First-principles data

Y$_6$P$_5$(131) slab (space group C2/m, no. 12)
functional: r²SCAN
surface energy: 0.84 J/m2

AlGeP(11$\bar{2}$1) slab (space group P3m1, no. 156)
functional: r²SCAN
remark: may be polar
surface energy: 1.16 J/m2

MgIrIn$_2$(001) slab (space group Cmcm, no. 63)
functional: r²SCAN
surface energy: 1.05 J/m2

Tb2RhIr (space group Fm-3m), (111) surface
functional: r²SCAN
surface energy: 1.52 J/m2

pyrochlore Ho$_2$Sn$_2$O$_7$(211) slab
functional: r²SCAN
remark: may be polar
surface energy: 1.99 J/m2

In2Zr5N3 (space group R-3m), (0001) surface
functional: r²SCAN
surface energy: 1.80 J/m2

Cu(100) slab
functional: r²SCAN
surface energy: 1.76 J/m2
experiment: surface energy = 1.7 J/m² (single crystal, (100) face, 300 K)

Cu$_3$TiTe$_4$(100) slab (space group P$\bar{4}$3m, no. 215)
functional: r²SCAN
surface energy: 0.41 J/m2